crystal, symmetry, functional, result
SrNiIO6, C2, r2SCAN shifted to the HSE06 gap, theoretical onset above band gap 0.12 eV; onset of direct absorption at 10 per μm 2.61 eV; direct absorption at 589 nm 0.00 per μm; efficiency of an ideal solar cell 0.5 μm thick by direct absorption 9.0 %
AlV3O6, C2, r2SCAN+U shifted to the HSE06 gap, theoretical onset above band gap 0.51 eV; onset of direct absorption at 10 per μm 1.94 eV; efficiency of an ideal solar cell 0.5 μm thick by direct absorption 18.7 %
rhombohedral BaThAs2, No. 166, r2SCAN+rVV10 shifted to the HSE06 gap, theoretical onset above band gap 0.31 eV; onset of direct absorption at 10 per μm 1.20 eV; direct absorption at 589 nm 22 per μm; efficiency of an ideal solar cell 0.5 μm thick by direct absorption 17.2 %
orthorhombic CaLaCuTeSe2, No. 63, r2SCAN+rVV10 shifted to the HSE06 gap, theoretical onset above band gap 0.72 eV; onset of direct absorption at 10 per μm 3.13 eV; direct absorption at 589 nm 0.37 per μm; efficiency of an ideal solar cell 0.5 μm thick by direct absorption 13.2 %
hexagonal CdS, No. 186, r2SCAN+rVV10 shifted to the HSE06 gap, theoretical onset above band gap 0.02 eV; onset of direct absorption at 10 per μm 3.47 eV; direct absorption at 589 nm 0.00 per μm; efficiency of an ideal solar cell 0.5 μm thick by direct absorption 18.0 %
monoclinic K2VW3O12, No. 12, r2SCAN+U shifted to the HSE06 gap, theoretical onset above band gap 0.13 eV; onset of direct absorption at 10 per μm 4.02 eV; direct absorption at 589 nm 0.00 per μm; efficiency of an ideal solar cell 0.5 μm thick by direct absorption 5.4 %
rhombohedral BiAuSeS, No. 160, r2SCAN shifted to the HSE06 gap+SOC, theoretical onset above band gap 0.74 eV; onset of direct absorption at 10 per μm 1.97 eV; direct absorption at 589 nm 20 per μm; efficiency of an ideal solar cell 0.5 μm thick by direct absorption 12.2 %
AgOsCl5, C2/c, r2SCAN+rVV10 shifted to the HSE06 gap, theoretical onset above band gap 0.00 eV; onset of direct absorption at 10 per μm 1.90 eV; direct absorption at 589 nm 8.5 per μm; efficiency of an ideal solar cell 0.5 μm thick by direct absorption 26.9 %